DFT results

When a Cl atom (bonded to Zn of the surface) of reacted AlCl3 (split into AlCl2 (on O and Zn) and Cl (on Zn)) on hydroxylated wurtzite ZnO(0001) (5.6 bridging OH/nm²) (adsorbed at an areal density of 0.92/nm²) is calculated with HSE06 ΔSCF on r2SCAN+rVV10 geometries (remark: not checked against measurements; the slab has an unscreened polarization field; other products may be lower), the core-level Cl 2p3/2 binding-energy shift (relative to Cl bonded to Al in gaseous AlCl3) is -4.98 eV.
We ran r2SCAN with a full core hole on an O atom (of a hydroxyl; neighbours Zn at 2.20 Å (which has 5 O), In at 2.25 Å (6 O), In at 2.32 Å (5 O), In at 2.46 Å (6 O); H at 0.975 Å; 0.98 Å from the defect) at interstitial H (charge +1; as a hydroxyl; nearest metals Zn at 2.6 Å, In at 2.6 Å, In at 2.7 Å, In at 2.7 Å and In at 2.8 Å) in amorphous indium gallium zinc oxide with an atomic ratio of In:Ga:Zn = 5:1:3 (1 eV line broadening, absolute energy scale set by the measured peak of ZnO) (remark: not checked against measurements; a learned potential made the glass) and found that its peak cross-section of the O K-edge absorption (1st of 2 peaks) is 1.08 Mb and its peak cross-section of the O K-edge absorption (2nd of 2 peaks) is 1.18 Mb.
When one impact of a neutral 35 eV Ar atom on clean (100) surface of Si0.5Ge0.5 with a p(2×2) arrangement of buckled dimers (incidence 0° from the normal, target 0.1 Å from the centre of the widest open gap between the top atoms, straight path 0.51 Å from Ge located 2.9 Å below the top and 1.52 Å from Ge located 4.3 Å below the top, T_slab = 0 K) is calculated with r2SCAN+rVV10 on r2SCAN geometries (remark: not checked against measurements; not converged with the k-mesh; one trajectory, not a mean), the lasting energy change (of the relaxed slab and whatever left it, at rest, over the untouched slab and the free projectile) is 4.52 eV.
When Sn-doped GaP (F-43m, 3.9×10²⁰ cm⁻³, 1.56% of Ga sites substituted) (periodically repeated neutral dopants, lattice constants fixed at the undoped r2SCAN values, no SOC) is calculated with DFT-r2SCAN (remark: not checked against measurements), the band velocity relative to the undoped band's (corrected for the array's band folding, at the Fermi surface) is 0.97, the spectral weight kept by the unfolded band (at the Fermi surface) is 90 %, the share of the band on Sn (at the Fermi surface) is 6.0 % and the share of the band on the replaced atom before doping (at the Fermi surface) is 1.0 %.